Calculated properties

At the rev-vdW-DF2 level, the dissociation of adsorbed Ru(C2H5)F4 into adsorbed Ru(C2H4)F4 and H on Ru(0001) shows a C-H distance in the transition state (breaking bond) of 1.60 Å, a magnitude of the transition state's imaginary frequency (rigid slab) of 918 cm-1, a net Bader charge on the adsorbate in the transition state of -1.41 e and a zero-point correction to the forward barrier of -0.16 eV.